Q: What does r2SCAN give for a (110)-oriented tetragonal BaSr2Zn surface (P4/mmm, no. 123) (11.2-Å-thick slab)?
A: The surface energy is 0.41 J/m2.

Q: What does PBEsol give for monoclinic Sn4Ge4SeSTe6 (Pm, no. 6) (remark: doubtful: the gap is so narrow that the bands may be inverted)?
A: The hole mass (harmonic mean over directions) is 0.100 m_e.

Q: What does HSEsol give for a (001)-oriented monoclinic ZrVSe4 surface (P2_1, no. 4) (13.1-Å-thick slab) (remark: doubtful: it includes the strain energy of another functional's geometry)?
A: The surface energy is 1.02 J/m2.

Q: What does PBEsol give for an indium-on-tin substitution (InSn) in monoclinic Au5Ag5Sn2 (C2/m, no. 12) (sublattice concentration 1/6)?
A: The density of states within about 0.4 eV of the Fermi level is 0.291 states/eV per atom.

Q: What does GW (G0W0 from r²SCAN) give for gamma-indium(II) selenide (R3m, no. 160)?
A: The computed widest gap near the Fermi level is 1.359 eV and the computed gap between filled and empty levels is 1.359 eV.
When it is measured, the band gap is 1.26 eV (γ, single crystal, 300 K, direct).

Q: What does SCAN+rVV10 give for a (100)-oriented tetragonal CaIr2GaSi surface (P4/nmm, no. 129) (4.1-Å-thick slab)?
A: The work function is 3.97 eV.

Task: estimate the LDA result for rhombohedral BiBr3 (bismuth(III) bromide) (R-3, no. 148).
Answer: shear modulus (Hill average) 7.25 GPa, Young's modulus (Hill average) 18.90 GPa, elastic constant C11 24.52 GPa, elastic constant C12 11.98 GPa, elastic constant C13 10.78 GPa and elastic constant C33 28.24 GPa

Task: estimate the r2SCAN result for a neutral niobium vacancy (VNb) in cubic NbFe2 (Fd-3m, no. 227) (supercell of 24 atoms).
Answer: density of states within about 0.4 eV of the Fermi level 0.878 states/eV per atom, spin polarisation near the Fermi level 19.02 %, net spin moment of the cell 30.68 μB and largest spin moment on one atom 2.568 μB